Compound, Symmetry, Method, Result
Na2HfGe2O7, P-1, DFT-r2SCAN, average QTAIM charge of Na 0.89 e; average QTAIM charge of Hf 2.78 e; average QTAIM charge of Ge 2.48 e; average QTAIM charge of O -1.36 e
Cu5ZnGe, "C2/c, monoclinic", DFT-r2SCAN, average QTAIM charge of Cu -0.04 e; average QTAIM charge of Zn 0.22 e; average QTAIM charge of Ge -0.03 e
HfTi2AlC, "P4/mmm, tetragonal", DFT-r2SCAN, average QTAIM charge of Hf 1.24 e; average QTAIM charge of Ti 1.25 e; average QTAIM charge of Al -1.32 e; average QTAIM charge of C -2.41 e
LaMnCoC2, I-4m2, DFT-r2SCAN, average QTAIM charge of La 1.52 e; average QTAIM charge of Mn 0.90 e; average QTAIM charge of Co 0.33 e; average QTAIM charge of C -1.38 e
Zn4Ga3, Immm, DFT-r2SCAN, average QTAIM charge of Zn 0.06 e; average QTAIM charge of Ga -0.08 e
Sr3Pt2Sn3, C2/m, DFT-r2SCAN, average QTAIM charge of Sr 1.38 e; average QTAIM charge of Pt -1.27 e; average QTAIM charge of Sn -0.53 e
Sc2MgAu6, "C2/m, monoclinic", DFT-r2SCAN, average QTAIM charge of Sc 1.69 e; average QTAIM charge of Mg 1.63 e; average QTAIM charge of Au -0.84 e
Y2Ag3MgSe6, "C2/m, monoclinic", DFT-r2SCAN, average QTAIM charge of Ag 0.44 e; average QTAIM charge of Y 1.96 e; average QTAIM charge of Mg 1.67 e; average QTAIM charge of Se -1.15 e
RbAc2I7, "Cmmm, orthorhombic", r2SCAN+rVV10, average QTAIM charge of Rb 0.92 e; average QTAIM charge of Ac 2.05 e; average QTAIM charge of I -0.72 e
Hf3Al4C6, "R-3m, rhombohedral", DFT-r2SCAN, average QTAIM charge of Hf 2.09 e; average QTAIM charge of Al 2.37 e; average QTAIM charge of C -2.63 e
VCu2Au3, P4/mmm, DFT-r2SCAN, average QTAIM charge of V 1.13 e; average QTAIM charge of Cu 0.34 e; average QTAIM charge of Au -0.61 e
Y4Ag2In5, "P2/m, monoclinic", DFT-r2SCAN, average QTAIM charge of Y 1.56 e; average QTAIM charge of Ag -1.13 e; average QTAIM charge of In -0.80 e
Sr2Pd6Si, R-3m, DFT-r2SCAN, average QTAIM charge of Sr 1.36 e; average QTAIM charge of Pd -0.59 e; average QTAIM charge of Si 0.80 e
Pb2Ir2O7, Fd-3m, DFT-r2SCAN, average QTAIM charge of Pb 1.73 e; average QTAIM charge of Ir 1.82 e; average QTAIM charge of O -1.01 e
Sr3Pd2Ge3, "Cmcm, orthorhombic", DFT-r2SCAN, average QTAIM charge of Sr 1.34 e; average QTAIM charge of Pd -0.93 e; average QTAIM charge of Ge -0.72 e
Mg2Ir2Ge, "P4/mbm, tetragonal", DFT-r2SCAN, average QTAIM charge of Mg 1.61 e; average QTAIM charge of Ir -1.70 e; average QTAIM charge of Ge 0.19 e